DFT results

Within HSE06, wurtzite-type ZnO with calcium substituted on 50% of the cation sites (σ = 0, single SQS configuration, Zn24Ca24O48) (remark: not checked against measurements) is found to have an electromechanical coupling kt² of 38.3 %. Within harmonic transition-state theory on r²SCAN+rVV10//rev-vdW-DF2, the reaction Rh(cod)(Cp)* → Rh(cod)* + (Cp)* on Rh(100) (cod: 1,5-cyclooctadiene) (remark: the same calculation in rev-vdW-DF2 missed its lab check on barriers; the path may rise further; only an estimate, as no saddle converged) is found to have a log10 of the forward rate constant in s⁻¹ (200 °C) of 4.8, a log10 of the forward rate constant in s⁻¹ (300 °C) of 6.1, a log10 of the forward rate constant in s⁻¹ (400 °C) of 7.0, a log10 of the backward rate constant in s⁻¹ (300 °C, per site at unit coverages) of -17.7 and a log10 of the reaction probability per collision from the gas (300 °C) of 0.0. Within PBEsol on HSE06 geometries, P on Si's site next to a vacancy of C in 3C-SiC (F-43m) (3C polytype, charge +2, spin 1/2, about C3v symmetry, nucleus: P with 3 C at 1.82 Å, part of the defect and with the most spin) is found to have a net spin on the atom (in its Voronoi cell) of 0.300 electrons. Within HSE06, Cr on Hf's site in HfZrO4 (Pc) (polar orthorhombic phase, Hf and Zr in alternate (001) planes, charge +1, spin 1/2, about C1 symmetry, nucleus: Hf with 7 O at 2.09 to 2.26 Å, 3.55 Å from the atom with the most spin) (remark: hardly checked against measurements for such a metal; may be spin-contaminated; the isotropic part lacks core polarization) is found to have an isotropic ¹⁷⁷Hf hyperfine coupling a of 3.54 MHz and an axial ¹⁷⁷Hf hyperfine coupling b (A∥ = a + 2b) of 0.49 MHz. Within PBEsol, wurtzite Al0.67Sc0.33N with Ca on 4.17% of the cation sites and Ti on 4.17% of the cation sites (stress-free, one quasi-random Al28Sc16Ti2Ca2N48 cell, uniform polarization reversal through the layered hexagonal structure) (remark: not checked against measurements) is found to have an energy of the reversed state relative to the start, with the dopants left in place of 13.1 meV per formula unit and a spontaneous polarization (half the charge switched along c) of 103.6 μC/cm². Within TASK, N on O's site near the interface of amorphous SiO2 on amorphous InGaZnO4 (3.0 Å into the amorphous InGaZnO4 from interface 1, at a site bonded to 1 Ga + 1 In + 2 Zn) (remark: one site in one model; includes a wider rearrangement of the stack; not converged with the cell's size; an unsure charge correction; the same calculation in HSE06 missed its lab check) is found to have a transition level above valence band of amorphous InGaZnO4 (+5/-1) of 1.40 eV. Within HISS, the (V_Ga–Hf_Ga) defect complex in β-gallium(III) oxide (at Ga sites with 4 O neighbors (average 1.84 Å) and 4 O neighbors (average 1.84 Å), spin moment 2 μB in the 0 charge state and 1 μB in the -1 charge state) (remark: it has rearranged away from the named sites; one charge is never the lowest (negative U)) is found to have a mass-weighted displacement ΔQ between the charge states (0/-1) of 2.83 amu^½ Å and a largest displacement of an atom between the charge states (0/-1) of 0.22 Å. zinc-doped ZrO2 in the polar Pca2_1 phase, Zn on 3.12% of cation sites with compensating V_O on 1.56% of O sites (film orientation (111), biaxial strain 0%, one Zr31ZnO63 SQS, switching path: uniform, via Pbcm, oxygen through the cation planes) was studied in HSE06 on r²SCAN+rVV10 geometries (remark: not checked against measurements), where its switching barrier equals 156.0 meV per formula unit. The (Mg_Si–Hf_Si) defect complex in α-quartz silica (P3221) (most stable geometry for each charge state) was studied in r2SCAN (remark: the pair may not be bound; not checked against measurements), where its transition level above valence band (-1/-2) equals 2.80 eV. Within rev-vdW-DF2, Ti(CH3)Cl3* → Ti(CH3)Cl2* + Cl* on C49 TiSi2(021) (Si-terminated, a < c < b setting) (remark: this method missed its lab check; an adsorbed state has a lower form, perhaps behind a barrier; DFT didn't follow the whole path) is found to have an activation barrier from the adsorbed reactant of 0.13 eV. freestanding 1T-ZrS2 monolayer with one In adatom was studied in rev-vdW-DF2 (remark: depends on the cell's size; not checked against measurements), where its binding energy of the free neutral atom to the sheet (positive if bound) equals 2.56 eV. An In atom (bonded to 6 O; 3.98 Å from the defect) at an O vacancy holding one H (charge +1; as H on metal; the missing O was bonded to 3 In; nearest metals In at 2.0 Å, In at 2.3 Å, In at 3.4 Å, In at 3.6 Å and In at 3.8 Å) in amorphous In-Zn oxide (In:Zn = 2:1) was studied in r2SCAN (remark: such values missed their lab check, which had only other elements; a learned potential made the glass; the sign means little, as η is near 1), where its quadrupole coupling C_Q of ¹¹⁵In equals 180 MHz and its field-gradient asymmetry η equals 0.97.